Calculated properties

With harmonic transition-state theory on RPBE//rev-vdW-DF2, we obtain for the elementary step MoO₂Br₂* + * → MoO₂Br* + Br* on Mo(111) (remark: the barrier may be too low, as DFT didn't follow the whole path; it probably has a faster way to split) a 200 °C forward rate constant, log10(k/s⁻¹) of 12.0, a 300 °C forward rate constant, log10(k/s⁻¹) of 12.1, a 400 °C forward rate constant, log10(k/s⁻¹) of 12.1, a base-10 logarithm of the per-site reverse rate constant in s⁻¹ at 300 °C and unit coverages of 5.7 and a log10 of the reactive sticking coefficient at 300 °C of 0.0.